Simulation summary

| formula | case | theory | remark | energy of the highest occupied state of the initial slab, referenced to vacuum [eV] | lowest unoccupied orbital energy of the initial slab on the absolute vacuum scale [eV] | slab HOMO energy vs. vacuum after reaction, with any gas-phase product removed [eV] | position of the slab's lowest empty electronic level after the step and loss of any gaseous product (vacuum level set to zero) [eV] |
|---|---|---|---|---|---|---|---|
| Si0.5Ge0.5(100)-(2×1):H (one H per dimer atom) | etch step (*GeH)(*Si)2SiH + F2(g) → (*Si)2SiHF + *GeHF (F2 breaking the Si-Ge dimer bond), central Si, starting bonds to H/Si/Si/Ge = 1.49/2.35/2.36/2.46 Å, dissociation of the 2.46 Å bond, 1.22 nm² per cell | r2SCAN+rVV10 | its k-points omit Γ, so the gap may be too wide; one random arrangement of the alloy | -5.06 | -3.38 | -5.37 | -3.67 |